Crystal & System & Theory & Remark & Result \\
\hline
thermally activated ALD of ruthenium on Ru(10$\bar{1}$5) using Ru(η5-C5H4Et)(η5-2,4-Me2C5H5)/NH$_{3}$ cycles & doses: 10 Pa for 2 s then 100 Pa for 10 s, with 5 s purges, dmpd: 2,4-dimethylpentadienyl & a mean-field microkinetic model on r2SCAN+rVV10//rev-vdW-DF2 (worse than guessing on published processes) & this model missed its lab check; every site acts as a step edge in the model; the precursor already loosens a ligand as it lands; the model has no sink for the precursor's carbon, so any that stays limits growth; no growth of Ru, with solid C favoured; that may be false, as this functional puts deposition too far uphill & net Ru growth per cycle (100 °C) 0.00 atoms/nm²; net Ru growth per cycle (200 °C) 0.00 atoms/nm²; net Ru growth per cycle (300 °C) 0.00 atoms/nm²; net Ru growth per cycle (400 °C) 0.00 atoms/nm² \\
thermal ALD of RuSi on Ru/Si-terminated CsCl-type RuSi(110) from Ru(Me-amd)2(CO)2, then SiH3N(CH3)2 & doses: 10 Pa for 2 s then 100 Pa for 10 s, with 5 s purges, Me-amd: N,N'-dimethylacetamidinate & a mean-field microkinetic model on optB88-vdW//rev-vdW-DF2 (worse than guessing on published processes) & this model missed its lab check; growth from the precursor alone may be false; the model has no sink for the precursor's carbon, so any that stays limits growth; no growth of RuSi, with solid Si3N4 favoured; that may be false, as this functional puts deposition too far uphill & net Ru growth per cycle (200 °C) 0.0062 atoms/nm²; net Si growth per cycle (200 °C) 0.0092 atoms/nm² \\